* BaAu2SbSe4 (space group I222): r²SCAN+rVV10 magnetisation 0.043 T, spin polarisation at Fermi level 15 %
* CsNpVCl6 (space group P312): r²SCAN+U+rVV10 shifted to the HSE06 gap onset of direct absorption at 1 per μm 4.48 eV, calculated onset above band gap 0.70 eV, onset of direct absorption at 10 per μm 5.07 eV, direct absorption at 589 nm 0.00 per μm, efficiency of an ideal solar cell 0.5 μm thick by direct absorption 0.0 %
* BiSeAt (space group P3m1): r²SCAN+rVV10 formation energy -0.41 eV per atom
* CaLa2Pt (space group #63): r²SCAN field gradient Vzz (Ca) 3.01 ×10²¹ V/m², field gradient's asymmetry (Ca) 0.09, quadrupole coupling size (Ca) 2.97 MHz, highest NQR line (Ca) 0.636 MHz, field gradient Vzz (La) -6.18 ×10²¹ V/m², field gradient's asymmetry (La) 0.86